DFT results

| Crystal | Space group | measured | Functional | Remark | Result |
|---|---|---|---|---|---|
| Ba2 Co1 O3 | Immm | - | HISS | doubtful | calculated band-gap energy 3.02 eV |
| B1 PbS | - | formation enthalpy = -100 kJ/mol (298 K) | PET-OMAD-S (machine-learned potential) | doubtful: it includes the strain energy of another functional's geometry | ΔEf -0.53 eV/atom |
| Bi1 Mo1 N3 | Cmcm | - | r2SCAN | - | lowest ω_opt(Γ) (< 0 if imaginary) 18.98 1/cm |
| Hg1 Sc8 Zn1 Zr2 | I4/mmm | - | MS-PBEl | - | DOS within ~0.4 eV of EF 1.282 states/eV per atom |